DFT results

Calculations on neutral Zn on the In site (Zn_In) in InZn2Y2 (P4/mbm, no. 127) (30-atom cell, from the pure elements) with PET-MAD-S 1.6 (machine-learned potential) yield a ΔE_f of 0.83 eV.
With HSE06, we obtain for a neutral O vacancy (3-fold site) in YWO4 (Cmmm) (24-atom cell, from the pure elements) (remark: doubtful: it includes the strain energy of another functional's geometry) a ΔE_f of 5.26 eV.